Calculated properties

HSE06 on r²SCAN geometries gives an H atom (neighbours Zn at 1.73 Å (which has 4 O), Zn at 1.76 Å (4 O); nearest O at 2.44 and 2.47 Å) at interstitial H (charge 0; as H on metal; nearest metals Zn at 1.7 Å, Zn at 1.8 Å, Zn at 2.9 Å, Zn at 3.2 Å and Zn at 3.2 Å) in amorphous In-Zn oxide (In:Zn = 1:5) (remark: a learned potential made the glass; this form is never the stable one in HSE06) a ¹H isotropic hyperfine coupling constant of 718 MHz, a principal hyperfine parameter A_ii of ¹H (smallest in magnitude) of 717 MHz, a principal value of A(¹H) with the second-largest magnitude of 718 MHz and a principal value of A(¹H) with the largest magnitude of 719 MHz. rev-vdW-DF2//r²SCAN+rVV10 gives NiCp2 adsorbed on amorphous SiO2 with 4.1 OH per nm² (not dissociated, surface concentration 0.69E14 cm-2) (remark: the same calculation in r2SCAN+rVV10 missed its lab check; one small patch, and a learned potential made the glass; the surface is metastable, as it has a lower form) a ΔE_ads (negative means binding) of -0.77 eV. DFT-r2SCAN predicts that Th at the Σ9 symmetric tilt grain boundary with [1-10] tilt axis and (221) habit plane in fcc Ir (1 solute atom per 0.89 nm²) (remark: not checked against measurements) has a FS segregation energy with the solute in its most stable site on either fracture surface, substitutional site in bulk Ir as zero (negative = bound) of -4.89 eV. DFT-HSE06 predicts that a complex of a vacancy on the Zn sublattice and N on the O site in ZnO (zinc oxide) (charge -2, spin 1/2, about Cs symmetry, nucleus: O with 3 Zn at 1.88 Å, 3.64 Å from the atom with the most spin) has a ¹⁷O principal hyperfine coupling constant (smallest in magnitude) of -0.41 MHz, a ¹⁷O principal hyperfine coupling constant (middle by magnitude) of -0.41 MHz, a ¹⁷O principal hyperfine coupling constant (largest in magnitude) of -2.89 MHz and a core-polarisation term of the isotropic ¹⁷O HFCC of 0.53 MHz. harmonic transition-state theory on r²SCAN+rVV10//rev-vdW-DF2 gives the reaction Al(CH3CH(CH2)CH3)2* → Al(CH3CH(CH2)CH3)* + CH3CH(CH2)CH3* on Al-terminated Al3Ta(110) (remark: the same calculation in rev-vdW-DF2 missed its lab check on barriers; only an estimate, as no saddle converged) a log10 of the rate constant of the forward reaction in s⁻¹ at 200 °C of 9.8, a log10 of the rate constant of the forward reaction in s⁻¹ at 300 °C of 10.3, a log10 of the rate constant of the forward reaction in s⁻¹ at 400 °C of 10.6 and a log₁₀(k_−1/s⁻¹), reverse step, per site with θ = 1 for each reacting adsorbate, T = 300 °C of 12.6. rev-vdW-DF2//r²SCAN+rVV10 predicts that the reaction Zr(CF3COO)* + CF3COOH(g) → Zr(CF3COO)2* + H* (on O) at a top Zr atom (originally bonded to 6 O) on bare monoclinic ZrO2(-111) (1.33 nm² cell) (remark: not checked against measurements; a state may be metastable) has a reaction energy of ligand uptake of -1.85 eV. transition-state theory on r²SCAN+rVV10 (no better than guessing on published processes) predicts that the initial uptake of Mo(CO)6 after the inhibitor butanal (100 Pa; a full layer wherever it stays) on bare W(110) versus amorphous Si3N4 with 4.3 NH2 and 4.3 NH per nm² (precursor at 10 Pa) (remark: this method missed its lab check on sticking probabilities; first steps on ideal surfaces, not a film's selectivity; one patch of a glass that a learned potential made; the slab has a lower form; this approach missed its lab check on selectivity; uptake on W(110) is rough) has a decadic logarithm of the uptake rate ratio r(W(110))/r(Si3N4) at 150 °C of -3.2 and a decadic logarithm of the uptake rate ratio r(W(110))/r(Si3N4) at 250 °C of -3.1. r²SCAN+rVV10 gives the band of the rock of CH3 bonded to Si (mixed with the motion of the slab's own bonds; the higher in wavenumber of 2 such; 3 modes per cell) at the reacting site after the step C-H* + SiMe3(NMe2) → C-SiMe3* + HNMe2 on diamond(111), with one H on each top C atom (0.9 nm² cell) (remark: the product may have lower forms; less sure, as it couples to atoms that were held) a relative contribution of the named vibration to the band of 67 %. ωB97M-V/SMD//B3LYP-D4 predicts that splitting of Si(CH3)3–OH (a cluster mimicking low-k organosilica) at the Si–O bond by F⁻ in water (3 extra explicit H2O, [etchant] = 1 M, associative pathway) (remark: this method missed its lab check) has a free energy of activation ΔG_act (25 °C, max. rise from reactants or any prior minimum) of 96.4 kJ/mol, a log10 of the per-bond transition state theory rate in s⁻¹ at 25 °C in 1 M etchant of -4.1 and a common logarithm of the per-bond second-order rate constant k_2 in L mol⁻¹ s⁻¹ (Eyring theory, 25 °C, infinite dilution) of -4.1. DFT-r2SCAN predicts that a Ga atom (bonded to 4 O; 3.89 Å from the defect) at interstitial H (charge +1; as a hydroxyl; nearest metals Ga at 2.3 Å, Ga at 2.4 Å, Ga at 2.5 Å, Ga at 2.8 Å and Ga at 3.4 Å) in amorphous In-Ga oxide (In:Ga = 1:5) (remark: not checked against measurements; a learned potential made the glass; includes a lasting rearrangement of the glass; without the cell's charged background, about 0.2 eV higher per unit of positive charge; with the core hole its sign may differ) has an initial-state Ga 1s core-level binding energy shift relative to the Ga average in the defect-free film of -0.28 eV and an initial-state chemical shift of the Ga 1s XPS binding energy from the same atom's defect-free value of -0.04 eV. r²SCAN+rVV10 predicts that an O atom (in CH3O3S; bonded to S; accepting an H bond from O; one of 2 alike) of the adsorbed product of the step OH* + MeSO3H → O3SMe* + H2O on hydroxyl-terminated MgO(111) with 13.1 bridging OH groups per square nanometer (coverage = 1.09/nm2) (remark: the product may have lower forms) has a bonded O–S distance of 1.45 Å, a length of the hydrogen bond accepted from oxygen, measured between H and the acceptor of 1.88 Å and a height above the topmost non-hydrogen atom of the adsorbate-free surface of 2.2 Å. DFT-r2SCAN predicts that Al on Pt's site in a stack of monoclinic HfO2(010) between Pt(111) electrodes (at interface 1, in the electrode monolayer next to the oxide, with 1 O–defect and 9 Pt–defect bonds, 9.4×10¹³ cm⁻²) (remark: one site in one model; not checked against measurements) has a formation energy at the electrode's Fermi level (against fcc Al and fcc Pt) of -3.25 eV. HSE06 on r²SCAN+rVV10 geometries gives vacancy-compensated Mg-doped ZrO2 in the antipolar Pbca structure, 3.12% Mg on cation sites, 1.56% V_O on O sites (epitaxial constraint: polar phase (111), biaxial strain +3%, orientation of lowest energy for this phase, 1 SQS, Zr31MgO63) (remark: not checked against measurements; the polar phase is strongly distorted) an energy relative to the polar orthorhombic Pca2_1 film of 19.7 meV per formula unit. HSE06 on r²SCAN+rVV10 geometries predicts that polar orthorhombic (Pca21) ZrO2 with Sr on 3.12% of the cation sites and compensating vacancies on 1.56% of the O sites ((111) film at 0% biaxial strain, one quasi-random Zr31SrO63 cell, uniform polarization reversal with the polar and spacer layers swapping roles) (remark: not checked against measurements) has a polarisation switching barrier of 42.6 meV per formula unit. ωB97M-V without VV10//ωB97X-D3(BJ) gives gaseous TiH4 (name: titanium tetrahydride) (remark: not checked against measurements) an α_iso (static, electronic) of 6.95 Å^3. DFT-HSE06 predicts that interstitial Na diffusion in bixbyite indium oxide (path: the lowest for long-range travel, charge +1) (remark: not checked against measurements) has a migration barrier of 1.18 eV. ωB97M-V//ωB97X-D3(BJ) gives the gas-phase dissociative electron attachment e⁻ + ZrFCl → ZrF + Cl⁻ (remark: not checked against measurements; a ground state's spin is unsure) a thermodynamic energy threshold E_thr at 0 K of 1.53 eV. DFT-r2SCAN gives wurtzite BeO with Zn on 16.7% of the cation sites (stress-free, one quasi-random Be40Zn8O48 cell, single domain) (remark: not checked against measurements) a d33 of 1.5 pm/V, a d31 of -0.8 pm/V, a d15 of -1.0 pm/V and a thin-film piezoelectric coefficient d33,f along c, substrate-clamped of 1.06 pm/V. r²SCAN+rVV10 predicts that a 4-layer stack of InSe in AbbA BccB AbbA BccB stacking (stacking read from the bottom up, capitals denote anions, electrostatically doped in a symmetric double-gate geometry, carrier temperature 300 K, ions clamped) (remark: not checked against measurements) has a layer-resolved hole fraction (layer 1 from the bottom, n_h = 3×10¹³ cm⁻²) of 0.20, a layer-resolved hole fraction (layer 2 from the bottom, n_h = 3×10¹³ cm⁻²) of 0.30, a layer-resolved hole fraction (layer 3 from the bottom, n_h = 3×10¹³ cm⁻²) of 0.30, a layer-resolved hole fraction (layer 4 from the bottom, n_h = 3×10¹³ cm⁻²) of 0.20, a layer-resolved hole fraction (layer 1 from the bottom, n_h = 1×10¹³ cm⁻²) of 0.16 and a layer-resolved hole fraction (layer 2 from the bottom, n_h = 1×10¹³ cm⁻²) of 0.33. r²SCAN+rVV10//rev-vdW-DF2 gives an adlayer of Al(CH3) on Al/Rh-terminated RhAl(110) (1.01 nm² cell) (remark: not checked against measurements) an integral formation energy per adsorbate at 8.9 nm⁻², Al(s)/CH4(g)/H2(g) references of -0.52 eV. ωB97M-V/SMD//B3LYP-D4 with no outer waters predicts that the aqueous equilibrium [Mg(H2O)6]²⁺ + C5H7O2⁻ ⇌ [Mg(C5H7O2)(H2O)4]⁺ + 2 H2O (ligand, in any protonation state: acetylacetonate) (remark: this method missed its lab check; the method's mean absolute error on like measurements is 8.1 log units) has a log₁₀ K_bind (25 °C) of 12.5 and a standard free energy of reaction (ΔG°_r, 25 °C) of -71.2 kJ/mol. optB88-vdW//rev-vdW-DF2 predicts that *N(CH3)2 → *CH3NCH2 + *H on the Ni/Si-terminated NiSi(111) facet (remark: the same calculation in rev-vdW-DF2 missed its lab check) has an E_a from the adsorbed reactant of 0.95 eV. transition-state theory on HSE06-D3(BJ) on r²SCAN+rVV10 geometries predicts that one Br atom on free-standing graphene with a six-atom hole (one ring) whose 6 rim atoms are replaced by N (remark: not checked against measurements; may not be converged; the atom probably desorbs more easily than it passes; rough, by a factor of ten or more; no tunnelling) has a log10 of the hopping rate in 1/s over the barrier through the sheet, from the landing position at 25 °C of -4.2 and a log10 of the hopping rate in 1/s over the barrier through the sheet, from the landing position at 400 °C of 4.8. HSE06 on r²SCAN geometries gives a Zn atom (bonded to 3 O; to 4 O without the defect; 2.28 Å from the defect) at an O vacancy holding one H (charge +1; as H on metal; the missing O was bonded to 1 Ga and 2 Zn; nearest metals Zn at 1.9 Å, Ga at 1.9 Å, Zn at 2.3 Å, Zn at 3.5 Å and In at 3.6 Å) in amorphous In-Ga-Zn oxide (In:Ga:Zn = 1:1:4) (remark: such values missed their lab check; a learned potential made the glass) a nuclear quadrupole coupling constant C_Q of ⁶⁷Zn of 47.4 MHz. a collision-limit estimate on ωB97M-V//PBE0-D3(BJ) gives the gas-phase reaction SnCl2(NH2Me) → SnCl2 + MeNH2 (remark: not checked against measurements) a log₁₀ of the upper-bound high-pressure-limit rate coefficient in s⁻¹ at 200 °C of 6.3, a log₁₀ of the upper-bound high-pressure-limit rate coefficient in s⁻¹ at 300 °C of 8.3 and a log₁₀ of the upper-bound high-pressure-limit rate coefficient in s⁻¹ at 400 °C of 9.7. ωB97X-D3(BJ) gives gaseous Si(NMe2)4⁺ (doublet, cation of: tetrakis(dimethylamino)silane) a ZPE of 9.095 eV. ωB97M-V/C-PCM//B3LYP-D4 gives the Si–N bond-breaking reaction between HF and Si(OH)3-NHSiF3 (silicon nitride in the cluster approximation) under aqueous conditions (3 extra explicit H2O, [etchant] = 1 M, associative pathway) (remark: this method missed its lab check) a free energy of the pre-reaction complex with respect to the isolated reactants at 25 °C of 19.8 kJ/mol, a G(TS1) − ΣG(isolated reactants) at 25 °C (Si–F bond formation and 2 H transfers) of 66.9 kJ/mol, a free energy of intermediate 1 (adduct) at 25 °C with respect to the separated reactants of 30.2 kJ/mol, a TS2 free energy referenced to the free reactants (H-transfer step, T = 25 °C) of 48.1 kJ/mol, a G_rel of intermediate 2 (adduct, 25 °C, reference: reactants at infinite separation) of 10.2 kJ/mol and a product-complex free energy at 25 °C, referenced to the free reactants of -28.5 kJ/mol. DFT-r2SCAN predicts that an O atom (bonded to 1 In and 3 Zn; 2.85 Å from the defect) at interstitial H (charge +1; as a hydroxyl; nearest metals Zn at 2.3 Å, In at 2.7 Å, Zn at 2.7 Å, Zn at 2.8 Å and In at 2.8 Å) in amorphous In-Zn oxide (In:Zn = 1:3) (remark: not checked against measurements; a learned potential made the glass; without the cell's charged background, about 0.2 eV higher per unit of positive charge; with the core hole its sign may differ) has an initial-state O 1s core-level binding energy shift relative to the O average in the defect-free film of 0.11 eV and an initial-state chemical shift of the O 1s XPS binding energy from the same atom's defect-free value of 0.04 eV. DFT-PBEsol gives the band of the antisymmetric Si-N stretch of N bonded to Hf and two Si (one mode per cell) at the reacting site after the step N-H* + Hf(OMe)4 → N-Hf(OMe)3* + MeOH on NH2/NH-terminated β-Si3N4(0001) (6.0 NH2 nm⁻², 6.0 NH nm⁻²) (1.5 nm² supercell) (remark: such values missed their lab check in r2SCAN+rVV10; the product may have lower forms) an ω_harm of 1066 cm⁻¹. rev-vdW-DF2//r²SCAN+rVV10 gives the reaction Ga* + F* + Sn(acac)2(g) → Ga(acac)* + SnF(acac)(g) at a top Ga atom (originally bonded to 3 N and 3 F) on GaN(0001), with three F for every four top Ga atoms (surface unit cell of 1.40 nm²) (remark: not checked against measurements; the polar slab has an unscreened field) a reaction energy of ligand uptake of -1.66 eV. DFT-PBEsol predicts that the step along [3-31] on the (110) surface of WSi2 (C11b structure, unreconstructed, one layer high, from the vicinal (4 3 -3) surface with terraces 7.9 Å wide, mean over the Si atoms with 6 neighbours within 3.13 Å) has an outward displacement from the bulk position normal to the vicinal surface of -0.05 Å and a mean bond strain with respect to the bulk crystal of -0.7 %. r²SCAN+rVV10 predicts that the band of the O-H stretch of OH bonded to Ge (4 modes per cell) at the reacting site before the step O-H* + HfCl4 → O-HfCl3* + HCl on dimerized Ge(100)-(2×1) slab with one Ge–OH and one Ge–H bond per dimer (all Ge–OH on the same side of the row) (1.3 nm² supercell) has an average length of the stretching bonds of 0.965 Å and a longitudinal Cartesian force constant between the bonded atoms of 48.8 eV/Å².